Computed values

SnGeSi2O8 in P1 by r2SCAN -> mixing enthalpy with respect to C2 GeSiO4 and C2 SnSiO4 -5.840 meV per atom